We ran AMSET without the carriers' screening of phonons (r²SCAN's bands fitted to HSE06's, with spin-orbit coupling) on NaSrHgBi (P4/nmm, #129) and found that its share of polar phonons in the pure crystal's scattering of holes at 300 K is 89 %, its ratio of the best axis's peak power factor with holes at 300 K by AMSET to the worst axis's at that doping is 1.6, its peak power factor with holes at 300 K by AMSET along the best axis is 120.5 μW/(cm K²), its conductivity with 10¹⁹ holes per cm³ at 300 K by AMSET is 206 S/cm and its mobility with 10¹⁹ holes per cm³ at 300 K by AMSET is 129 cm²/(V s).
When CdSn12Te10S3 (R3) (temperature: 300, bands: hse06, carriers: holes, doping: 19) is calculated with AMSET without the carriers' screening of phonons (r²SCAN's bands fitted to HSE06's, with spin-orbit coupling), the share of polar phonons in the pure crystal's scattering of holes at 300 K is 77 %, the rate at which polar phonons scatter holes in the pure crystal at 300 K is 45.7 per ps and the Seebeck coefficient with 10¹⁹ holes per cm³ at 300 K by AMSET is 231 μV/K.
When Cu2HgSiTe3S (Cm, #8) is calculated with AMSET without the carriers' screening of phonons (r²SCAN's bands fitted to HSE06's, with spin-orbit coupling), the share of polar phonons in the pure crystal's scattering of holes at 300 K is 95 %, the ratio of the best axis's peak power factor with holes at 300 K by AMSET to the worst axis's at that doping is 5.0, the peak power factor with holes at 300 K by AMSET along the best axis is 11.5 μW/(cm K²), the conductivity with 10¹⁹ holes per cm³ at 300 K by AMSET is 165 S/cm and the mobility with 10¹⁹ holes per cm³ at 300 K by AMSET is 103 cm²/(V s).
We ran AMSET without the carriers' screening of phonons (r²SCAN's bands fitted to HSE06's, with spin-orbit coupling) on BaLaThCu3Sb4 (P1, #1) and found that its share of polar phonons in the pure crystal's scattering of holes at 300 K is 96 %, its ratio of the best axis's peak power factor with holes at 300 K by AMSET to the worst axis's at that doping is 1.7, its peak power factor with holes at 300 K by AMSET along the best axis is 48.9 μW/(cm K²), its conductivity with 10¹⁹ holes per cm³ at 300 K by AMSET is 177 S/cm and its mobility with 10¹⁹ holes per cm³ at 300 K by AMSET is 111 cm²/(V s).
We ran AMSET without the carriers' screening of phonons (r²SCAN's bands fitted to HSE06's, with spin-orbit coupling) on Te8S (C2) (temperature: 300, bands: hse06, carriers: holes, doping: 19) and found that its share of polar phonons in the pure crystal's scattering of holes at 300 K is 67 %, its rate at which polar phonons scatter holes in the pure crystal at 300 K is 15.5 per ps and its Seebeck coefficient with 10¹⁹ holes per cm³ at 300 K by AMSET is 199 μV/K.